Simulation summary

a-InGaZnO4 (low density, 4.75 g/cc), O atom (bonded to 2 In and 1 Ga; 2.77 Å from the defect) at an O vacancy holding two H (charge 0; as two H on metals; the missing O was bonded to 1 In, 1 Ga and 1 Zn; nearest metals Ga at 2.0 Å, Zn at 2.2 Å, In at 2.2 Å, Ga at 3.0 Å and Zn at 3.7 Å) by LAK on r2SCAN geometries (remark: such values missed their lab check; a learned potential made the glass) => ¹⁷O NMR quadrupolar coupling parameter C_Q 4.15 MHz